DFT results

- F3Na3O3W (R3): Hartree-Fock G_Hill 27.52 GPa, E_Hill 69.23 GPa, C11 93.07 GPa, C12 33.97 GPa, C13 25.74 GPa
- Ge2Lu2O7 (C2/m): PBEsol G_Hill 51.48 GPa, E_Hill 137.2 GPa, ν_VRH 0.333, polycrystalline longitudinal sound velocity 5.514 km/s, transverse sound velocity v_t of the polycrystalline aggregate 2.760 km/s